ordered Mg0.5Zn0.5O (space group P-4m2) was studied in PBE, where its static dielectric constant ε_0 equals 8. cubic trisilicon tetranitride was studied in r2SCAN+D4, where its static dielectric constant ε_0 equals 12. In the lab, Si3N4 (amorphous) shows a static permittivity of 7.5. wurtzite aluminium antimonide (space group P63mc) was studied in PBE (remark: doubtful), where its static dielectric constant ε_0 equals 13. In experiments on AlSb (F-43m), the static permittivity is 11 (300 K). GaAlP2 (space group P-4m2) was studied in PBEsol, where its static dielectric constant ε_0 equals 12.